Crystal & System & Method & Remark & Vertical rise of the escaping fragment at 20.04 fs [Å] & Vertical rise of the escaping fragment at 44.04 fs [Å] & Vertical rise of the escaping fragment at 71.81 fs [Å] & Vertical rise of the escaping fragment at 101.64 fs [Å] & Vertical rise of the escaping fragment at 139.95 fs [Å] & Vertical rise of the escaping fragment at 179.47 fs [Å] \\
\hline
monoclinic HfO$_{2}$($\bar{1}$11), starting from the bare surface, with 2 Br put in place of O at 5.3 per nm² & recoil ejection of HfBr2 from the surface, single trajectory, 12.2 eV kick to the whole HfBr$_{2}$ group along the outward normal (3 Hf-Br and 1 Hf-O surface bonds, Hf 2.07 Å below the topmost atom), 1.31 nm² cell at 0 K, fragment taken as the kicked atoms with the ligands they carried, less any lost on the way & r²SCAN molecular dynamics & may be off, as the trajectory didn't conserve energy well & 0.51 & 1.05 & 1.55 & 2.01 & 2.51 & 3.02 \\